Formula  Space group  System  Theory  Remark  Isotropic hyperfine parameter a for ¹¹B [MHz]  b(¹¹B) (A∥ = a + 2b) [MHz]
h-BN  P63/mmc  vacancy of N next to interstitial H, at the measured lattice, charge +1, spin 1/2, about Cs symmetry, nucleus: B with 1 H at 1.22 Å and 2 N at 1.42 Å, 2.77 Å from the atom with the most spin  HSE  this charge is never the stable one; in a test radical the isotropic part was over 25% off the all-electron value  84.2  9.18